Simulation summary

crystal  symmetry  system  method  remark  result
SiH(NMe2)3 adsorbed on β-Si3N4(0001) with 6.0 OH and 6.0 NH per nm²  -  molecular adsorption, coverage 0.67 nm⁻²  r2SCAN+rVV10  not checked against measurements; the surface is metastable, as it has a lower form  adsorbate binding energy E_b (more negative = stronger binding) -0.95 eV
alpha-quartz silica  P3_221  beryllium replacing silicon, most stable configuration of each charge state  HSEsol  the spin is unsure; depends on the cell's size; not checked against measurements  shift per unit pressure of the (0/-1) defect level measured from the valence band edge, E_T − E_V -33 meV/GPa; ∂(E_CBM − ε(0/-1))/∂P 137 meV/GPa
Ru(0001)-(1×1)-H with H in all fcc hollows  -  Ta atom (in C10H31N5Ta, which has no bond to the surface; bonded to 5 N) of reacted Ta(NMe2)5 (turned into C10H31N5Ta (with H from the slab, with no bond to the surface)), surface concentration Γ = 0.99 nm⁻²  r2SCAN+rVV10  other products may be lower  shortest Ta–N bond length 1.95 Å; largest bond length d(Ta–N) 2.40 Å; height above the topmost non-hydrogen atom of the adsorbate-free surface 5.1 Å
tetratin triphosphide  R-3m  r2SCAN lattice parameters and atomic positions  LAK  -  ballistic conductance per unit area across the (0001) plane 0.248 ×10¹⁵ S/m²; ballistic conductance per unit area across the (10-10) plane 0.375 ×10¹⁵ S/m²; ballistic conductance per unit area across the (11-20) plane 0.387 ×10¹⁵ S/m²; ballistic conductance per unit area across the (10-11) plane 0.374 ×10¹⁵ S/m²